| Formula | Case | Method | Si-N internuclear distance [angstrom] |
|---|---|---|---|
| gaseous Si(NH2)⁺ | singlet, cation of: amidosilicon | ωB97X-D3(BJ) | 1.647 |